First-principles data

1. hexagonal Ge3Nb2Zr3 [P63/mcm]: r2SCAN meta-GGA shear modulus 73 GPa, Young's modulus 188 GPa
2. AlC3Ta4 MAX phase: r2SCAN meta-GGA shear modulus 159 GPa, Young's modulus 393 GPa [experiment: shear modulus 132 GPa (β, 413 MAX phase), Young's modulus 324 GPa (β, 413 MAX phase)]
3. CaF2-type Ga2Pt: r2SCAN meta-GGA shear modulus 23 GPa, Young's modulus 66 GPa
4. rhombohedral Bi [R-3m]: r2SCAN+rVV10 shear modulus 16 GPa, Young's modulus 42 GPa [experiment: shear modulus 12 GPa (static), Young's modulus 31.7 GPa (298 K)]
5. cubic Rh (rhodium metal) [Pm-3m]: r2SCAN meta-GGA shear modulus 50 GPa, Young's modulus 139 GPa [experiment: Rh (fcc, Fm-3m): shear modulus 150 GPa (293 K), Young's modulus 379 GPa (293 K)]
6. α-manganese(II) selenide [Fm-3m]: r2SCAN meta-GGA shear modulus 41 GPa, Young's modulus 103 GPa
7. Ba4In2Te2Se5 [P4/mbm]: r2SCAN+rVV10 shear modulus 18 GPa, Young's modulus 46 GPa
8. ZnInAsTe [Pmn21]: r2SCAN+rVV10 shear modulus 26 GPa, Young's modulus 69 GPa
9. monoclinic Cd5O6Zn [C2/m]: r2SCAN meta-GGA shear modulus 55 GPa, Young's modulus 146 GPa
10. cubic CuHfInPd [F-43m]: DFT (PBEsol) shear modulus 42 GPa, Young's modulus 116 GPa
11. triclinic O12Ti3Y4 [P-1]: r2SCAN meta-GGA shear modulus 87 GPa, Young's modulus 225 GPa
12. orthorhombic In3Sc3Zr2 [Immm]: r2SCAN meta-GGA shear modulus 44 GPa, Young's modulus 112 GPa
13. tetragonal Se4TeZn5 [I-4m2]: r2SCAN meta-GGA shear modulus 29 GPa, Young's modulus 75 GPa
14. tetragonal Se4SnTeTl2 [I4/mcm]: r2SCAN+rVV10 shear modulus 14 GPa, Young's modulus 36 GPa
15. Cu2CdGeSeS3 [Cm]: r2SCAN meta-GGA shear modulus 28 GPa, Young's modulus 75 GPa
16. tetragonal Se4SiY5 [I4/m]: r2SCAN meta-GGA shear modulus 48 GPa, Young's modulus 119 GPa
17. Ra4Ag2O7 [P21/c]: r2SCAN+U shear modulus 36 GPa, Young's modulus 93 GPa
18. Ba5YO6 [C2/m]: r2SCAN+rVV10 shear modulus 43 GPa, Young's modulus 111 GPa
19. orthorhombic MgO5Zr2 [Cmcm]: r2SCAN meta-GGA shear modulus 63 GPa, Young's modulus 166 GPa
20. tetragonal Mo3Nb4Ti [P4/mmm]: r2SCAN meta-GGA shear modulus 33 GPa, Young's modulus 93 GPa
21. tetragonal Gd4Te7 [P-4m2]: r2SCAN meta-GGA shear modulus 29 GPa, Young's modulus 74 GPa
22. Ca2Fe7O11 [C2/m]: r2SCAN+U shear modulus 74 GPa, Young's modulus 192 GPa
23. cubic As7In8P [F-43m]: r2SCAN+rVV10 shear modulus 29 GPa, Young's modulus 76 GPa
24. Sc3HfO [P4/mmm]: r2SCAN+rVV10 shear modulus 49 GPa, Young's modulus 125 GPa
25. tetragonal CuHf2Si2 [P4/mbm]: r2SCAN meta-GGA shear modulus 95 GPa, Young's modulus 236 GPa
26. tetragonal Ge10Rh4Tm5 [P4/mbm]: r2SCAN meta-GGA shear modulus 55 GPa, Young's modulus 144 GPa
27. FeSi2 [Fm-3m]: r2SCAN meta-GGA shear modulus 37 GPa, Young's modulus 104 GPa [experiment: FeSi2 (Cmce): Young's modulus 205 GPa]
28. monoclinic Fe10ScSi2 [C2/m]: r2SCAN meta-GGA shear modulus 78 GPa, Young's modulus 199 GPa
29. lanarkite-type dilead molybdate: r2SCAN+rVV10 shear modulus 19 GPa, Young's modulus 49 GPa
30. tetragonal CrMg30MnO32 [P4/mmm]: r2SCAN+U shear modulus 116 GPa, Young's modulus 283 GPa
31. orthorhombic B7OsTb3 [Cmcm]: r2SCAN meta-GGA shear modulus 153 GPa, Young's modulus 359 GPa
32. cubic B2N4Sr3 [Pm-3m]: r2SCAN+rVV10 shear modulus 39 GPa, Young's modulus 100 GPa